Calculated properties

* distorted, bare (100) slab of cubic TaN, surface Ta atom (bonded to 5 N, and to Br of the adsorbate; 0.5 Å below the adsorbate-free surface's top heavy atom) beside reacted HBr (split into Br (on Ta) and H (on Ta)), coverage = 0.65/nm2: PBEsol ΔSCF on r²SCAN+rVV10 geometries (remark: its lab check passed, but had no case like this; the thin slab distorts; the surface is metastable, as it has a lower form; the slab is probably too thin, so it may be 0.4 eV off; its calibration, in a metal, may not carry over; other products may be lower) Ta 4f7/2 core-level binding energy (CLBE, Fermi-level reference, aligned to one measured peak) 23.80 eV